{"compound": "amorphous InGaZnO4", "system": "O atom (bonded to 1 In, 1 Ga and 1 Zn; to 1 In, 1 Ga and 2 Zn without the defect; 3.29 Å from the defect) at interstitial H (charge +1; as a hydroxyl; nearest metals Ga at 2.4 Å, Zn at 2.4 Å, Zn at 2.5 Å, Zn at 2.8 Å and Ga at 2.9 Å)", "method": "HSE06 on r2SCAN geometries", "remark": "such values missed their lab check; a learned potential made the glass", "nuclear quadrupole coupling constant C_Q of ¹⁷O [MHz]": 5.65}